Heusler Pd₂ZrAl [Fm-3m]; r2SCAN meta-GGA; CIELAB lightness L* 69; color coordinate a* -4; b* 5; CIE 1976 a,b chroma 6
La₂NiPt₆Ge [C2/m]; r2SCAN meta-GGA; CIELAB lightness L* 81; color coordinate a* 0.00; b* 2; CIE 1976 a,b chroma 2
VRuRhZn [F-43m]; r2SCAN meta-GGA; CIELAB lightness L* 85; color coordinate a* 0.00; b* -4; CIE 1976 a,b chroma 4
Y₂RuZn [P4/mmm]; r2SCAN meta-GGA; CIELAB lightness L* 74; color coordinate a* -1; b* 2; CIE 1976 a,b chroma 2